mBEEF run on cubic MnAgCuAl (F-43m, no. 216), under biaxial strain of +1% in the (001) plane finished: total magnetic moment per atom = 0.99 μB/atom
GGA-PBEsol run on orthorhombic manganese tetraboride (MnB4) (Pnnm, no. 58) finished: density of states within about 0.2 eV of the Fermi energy = 0.191 states/eV per atom, spin polarisation near the Fermi level = -14.45 %, maximum atom-resolved spin moment = 0.536 μB
r²SCAN run on monoclinic CaFeSi2O6 (C2/c, no. 15), without spin polarization finished: calculated energy gap = 1.98 eV
HSE12 run on monoclinic Co2Ru4Ni6Cu3 (C2/m, no. 12), -1.5% uniaxial strain parallel to [010] (remark: doubtful) finished: V/N = 12.5 Å^3/atom
r²SCAN run on rhombohedral ordered MnCo2Sn0.75Si0.25 (R-3m, no. 166) finished: enthalpy of formation = -0.22 eV per atom
MS1 run on orthorhombic MgIr2Sn2 (Pmmn, no. 59) (remark: doubtful: it includes the strain energy of another functional's geometry) finished: enthalpy of formation = -0.35 eV per atom
r²SCAN run on rhombohedral RaPtCl6 (R-3m, no. 166) finished: enthalpy of formation = -1.47 eV per atom
MACE-MPA-0 (machine-learned potential) run on rhombohedral ordered GaP0.8As0.2 (R-3m, no. 166) finished: C44 = 55.50 GPa, VRH Poisson's ratio = 0.273, polycrystalline longitudinal sound velocity = 5.275 km/s, vt (polycrystal) = 2.947 km/s, Debye temperature from elastic constants = 378.1 K